formula  symmetry  case  method  remark  result
subsurface interstitial O under the Al-terminated NiAl(100) surface  -  the most weakly bound atom of an adsorbed layer of 10.6 O atoms/nm² (7 per cell), with the others left on the surface, most stable site 2.15 to 4.3 Å deep  BEEF-vdW on rescaled rev-vdW-DF2 geometries  the same calculation in rev-vdW-DF2 missed its lab check on pure metals; the layer reconstructs the surface, and other reconstructions may be lower; a whole plane shifted sideways, so it may depend on the slab's size; metastable, as a structure with another adatom moved lies lower; reference state: metastable, as a structure with a displaced host atom lies lower  ΔE relative to on-surface O 3.25 eV
monoclinic ZrO2  -  interstitial Pd, in the lowest-lying minimum on its diffusion path  r2SCAN meta-GGA  not checked against measurements  lowest principal value of the force dipole tensor at defect charge q = +2, Fermi level at the top of the valence band (positive when it dilates the crystal) 6.0 eV; median eigenvalue of P_ij for q = +2 and E_F = E_v (positive = lattice expansion) 15.1 eV; largest elastic dipole eigenvalue at charge +2, Fermi energy at the valence-band maximum (positive if the lattice expands) 15.6 eV
4H-SiC  -  F–vacancy defect pair (F_C–V_C), both on k sites of C, spin moment 0 μB in charge state +3 and 1 μB in charge state +2, metastable in charge state +3  r²SCAN + one-dimensional multiphonon theory with HSE06 coupling  the repulsion is overstated; such values missed their lab check badly, and real capture can be far faster  σ_p (direct multiphonon, 300 K, q = +2) 7.2e-20 cm²
C2H6 on C-type (bixbyite) Y2O3(111) after fluorination to 3.1 bridging F per square nanometre  -  not dissociated, surface concentration 0.52E14 cm-2  r²SCAN+rVV10  -  shortest C-Y bond length between adsorbate and surface 3.13 Å; largest C-H bond length change upon adsorption 0.006 Å; largest-magnitude change in C-C bond length on adsorption (signed) 0.000 Å
O vacancy with 2 La in place of 2 Hf beside it near the interface of orthorhombic HfO2(100) on amorphous SiO2  -  within orthorhombic-phase HfO2 at a distance of 0.7 Å from interface 1  TASK  one site in one model; a metastable level in HSE06; includes a wider rearrangement of the stack; the same calculation in HSE06 missed its lab check  Fermi energy, from the orthorhombic HfO2 VBM, at which charge states 0 and -1 are equally stable 5.30 eV; Fermi energy, from the orthorhombic HfO2 VBM, at which charge states -1 and -2 are equally stable 4.46 eV
elimination of a neutral H atom from gaseous SeH(NiPr2)⁻ (a loosely bound anionic complex) to form Se(NiPr2)⁻  -  -  ωB97M-V//ωB97X-D3(BJ)  not checked against measurements  0 K dissociation energy 1.92 eV
bond scission CH3CH2OH(a) → CH3CH2O(a) + H(a) on Mo(110) with an ethylbenzene adlayer of 1.7 molecules/nm²  -  1.75 nm² cell, PhEt: ethylbenzene  optB88-vdW//rev-vdW-DF2  the same calculation in rev-vdW-DF2 missed its lab check on clean surfaces' barriers; the search may have missed a lower arrangement of the layer; the clean surface's cell may differ in width  transition-state destabilization relative to the clean surface, both energies referenced to the gas (positive = less stable) 0.07 eV
gaseous IrCl2Br2  -  name: dibromodichloroiridium  r²SCAN-D4//ωB97X-D3(BJ)  not checked against measurements; a ground state's spin is unsure; this method's vertical and adiabatic electronic energies are in an impossible order, so at least one is poor  AEA 4.28 eV
amorphous Ga2O3  -  O atom (bonded to 3 Ga; 3.32 Å from the defect) at an O vacancy (charge +2; the missing O was bonded to 3 Ga; nearest metals Ga at 1.9 Å, Ga at 2.1 Å, Ga at 2.4 Å, Ga at 3.5 Å and Ga at 3.5 Å)  r2SCAN meta-GGA  not checked against measurements; a learned potential made the glass; without the cell's charged background, about 0.2 eV higher per unit of positive charge; with the core hole its sign may differ  O 1s BE shift (initial state only) vs. mean O BE of the defect-free film 0.19 eV; O 1s binding energy shift without final-state effects, relative to the same atom in the absence of the defect 0.49 eV
hydroxylated α-cristobalite SiO2(101) (single silanols, 4.9 OH/nm²)  -  adsorbed product of the step Cr(CO)6 → Cr(CO)5* + CO, surface coverage 0.61 nm⁻²  r²SCAN on r²SCAN+rVV10 geometries  the product may have lower forms  ΔE_vac relative to the adsorbate-free surface 0.32 eV
amorphous In-Ga mixed oxide with a molar In-to-Ga ratio of 2:1  -  O atom (bonded to 2 In and 2 Ga; 2.52 Å from the defect) at an O vacancy holding one H (charge -1; as H on metal; the missing O was bonded to 2 In and 1 Ga; nearest metals Ga at 1.5 Å, In at 2.0 Å, In at 2.6 Å, In at 3.2 Å and Ga at 3.2 Å)  LAK on r²SCAN geometries  such values missed their lab check; a learned potential made the glass; it may ionize in a larger cell; metals trap two of the electrons, and in HSE06 such forms are almost never as stable as charge +1  ¹⁷O quadrupole coupling C_Q (eQV_zz/h) -2.36 MHz
fluorinated α-Al2O3 (0001) surface with an F coverage of 10.2 nm⁻²  -  top Al atom (originally bonded to 3 F and 3 O) carrying 1 OiPr (the surface has 1 F fewer), 1.37 nm² cell of a rebuilt version of the surface  r²SCAN+rVV10  the surface has many rebuilt forms, and lower ones may exist  atoms-in-molecules (AIM) Bader charge of Al 2.61 e; Q_Bader(ligands, total) -0.81 e; outward relaxation of the Al atom 0.03 Å; minimum Al-surface bond length 1.74 Å; number of bonds anchoring the aluminum atom to the surface that remain 5
amorphous multicomponent oxide with In, Ga and Zn cations in a mole ratio of 4:1:1  -  Zn atom (neighbours O at 1.86, 1.91, 2.01 and 2.17 Å; nearest metal In at 3.10 Å; 3.87 Å from the defect) at interstitial H (charge +1; as a hydroxyl; nearest metals Ga at 2.7 Å, Ga at 2.7 Å, In at 2.8 Å, In at 2.8 Å and In at 3.0 Å)  LAK ΔSCF on r²SCAN geometries  not checked against measurements; a learned potential made the glass; without the cell's charged background, about 0.2 eV higher per unit of positive charge  Zn 2p core-level binding energy shift relative to the Zn average in the defect-free film -0.55 eV
thermal atomic layer deposition of Co on Co(0001) using cyclopentadienylcobalt dicarbonyl followed by H2O2  -  doses: 10 Pa for 2 s then 100 Pa for 10 s, with 5 s purges  a mean-field microkinetic model on rev-vdW-DF2 (worse than guessing on published processes)  this model missed its lab check; may miss an oxide, with no Hubbard U; the model has no sink for the precursor's carbon, so any that stays limits growth; no sign that the precursor is stable; rests on which adsorbates are assumed to crowd each other; the precursor may go on decomposing, so the real window may end far lower; the film may be impure  top of the ALD temperature window over a 50 to 400 °C sweep 400 °C
Si-terminated C49-TiSi2(021) with Mg in place of one Si atom in the top plane  -  axes a < c < b  r²SCAN+rVV10 on rescaled rev-vdW-DF2 geometries  the same calculation in rev-vdW-DF2 missed its lab check on pure metals; the real surface would probably be partly covered by its own adatoms; metastable, as the impurity lies lower away from the site  substitutional formation energy E_form (Mg supplied by solid magnesium, Si removed to solid silicon) 0.09 eV; ΔE_seg (this site minus the equivalent site at 5.4 Å depth) -1.17 eV
MoTe2 (2H polytype, P63/mmc) containing 2.6×10²⁰ Sb atoms per cm³ on 1% of its Te lattice sites  -  layered bulk, neutral dopants in a periodic supercell, undoped r2SCAN+rVV10 lattice parameters, without SOC  LAK on r²SCAN+rVV10 geometries  the same calculation in HSE06 missed its lab check  calculated shift in band-gap energy when the undoped host is given as many holes, balanced by a uniform negative background charge 0.000 eV
Ni monomer at an A step (square microfacet) on Au(111)  -  -  transition-state theory on PBEsol with r²SCAN+rVV10's prefactor  the same calculation in r2SCAN+rVV10 missed its lab check on barriers  periphery-diffusion hopping rate per path along the foot of the step at 25 °C 0.62 s⁻¹; periphery-diffusion hopping rate per path along the foot of the step at 100 °C 240 s⁻¹; periphery-diffusion hopping rate per path along the foot of the step at 250 °C 220000 s⁻¹; periphery-diffusion hopping rate per path along the foot of the step at 400 °C 9.5e+06 s⁻¹
isolated Cu(ads) on biaxially strained Ag(111) (ε = −3%, compressive)  -  -  transition-state theory on RPBE with r²SCAN+rVV10's prefactor  not checked against measurements; only a scale, as the barrier is under 3 kT  k_hop per path along the easiest direction (T = 25 °C) 2.3e+11 s⁻¹; k_hop per path along the easiest direction (T = 100 °C) 3.5e+11 s⁻¹; k_hop per path along the easiest direction (T = 250 °C) 5.8e+11 s⁻¹; k_hop per path along the easiest direction (T = 400 °C) 7.6e+11 s⁻¹
amorphous multicomponent oxide with In, Ga and Zn cations in a mole ratio of 10:1:1  -  O atom (bonded to 3 In; 2.71 Å from the defect) at an O vacancy holding one H (charge -1; as H on metal; the missing O was bonded to 3 In; nearest metals In at 1.8 Å, In at 2.2 Å, In at 2.2 Å, In at 2.9 Å and In at 3.6 Å)  LAK on r²SCAN geometries  such values missed their lab check; a learned potential made the glass; it may ionize in a larger cell; metals trap two of the electrons, and in HSE06 such forms are almost never as stable as charge +1  ¹⁷O quadrupole coupling C_Q (eQV_zz/h) 4.95 MHz
rhombohedral ZnInGaO4  R3m  B substitutional on In, charge state +3, 1 unpaired e⁻, B relaxed off-site, ordered model, free-carrier scattering excluded, N_d = 1×10²⁰ cm⁻³, averaged over directions  HSE06 (partly with r²SCAN force constants) + T-matrix and Boltzmann transport  the same calculation in r2SCAN missed its lab check on dopants that give free carriers; the defect's scattering is probably a little low; leaves out scattering by the defect's spin or reorientation; the real, disordered material conducts heat much less well  lattice thermal conductivity κ_L at 300 K including only the force-constant perturbation of the defect 15.5 W/(m K)
bare Re(0001) facet  -  reaction WF6 → WF5* + F* (dissociative adsorption), surface supercell of 1.05 nm²  RPBE//r²SCAN+rVV10  not checked against measurements  reaction energy from separated reactants to product 0.38 eV; energy change from the separated reactants to the product, at the best site located 0.38 eV
Si2N2O  Cmc21  interstitial Pt, in the lowest form on its migration path  DFT (PBEsol)  a rival form or path lies close; not checked against measurements  V_rel (q = 0) 4.3 Å³
zircon (ZrSiO4)  -  Ni substitutional on Si, using elemental reference phases for the atomic chemical potentials  rev-vdW-DF2 with HSE06 band edges  not checked against measurements  defect formation energy at mid-gap 7.54 eV; most stable charge state with the Fermi level at midgap -1 e
the reaction C2H6* → C2H5* + H* on Al-terminated Ni2Al3(10-11)  -  -  harmonic transition-state theory on optB88-vdW//rev-vdW-DF2  the same calculation in rev-vdW-DF2 missed its lab check on barriers  log10 k_fwd (s⁻¹) at 200 °C 0.9; log10 k_fwd (s⁻¹) at 300 °C 2.6; log10 k_fwd (s⁻¹) at 400 °C 3.9; log10 of the backward rate constant in site⁻¹ s⁻¹ at 300 °C and unit coverages -1.2; base-10 logarithm of the reactive sticking coefficient at 300 °C -8.8